HSE06 predicts that the F-Sc pair (FO–ScHf) in o-hafnium oxide (Pca2₁, no. 29) has a binding energy (positive if they attract) (F_O(+1) + Sc_Hf(0) → F_O–Sc_Hf(+1)) of 0.28 eV, a binding energy (positive if they attract) (F_O(+1) + Sc_Hf(-1) → F_O–Sc_Hf(0)) of 0.50 eV and a binding energy (positive if they attract) (F_O(-1) + Sc_Hf(-1) → F_O–Sc_Hf(-2)) of 0.25 eV.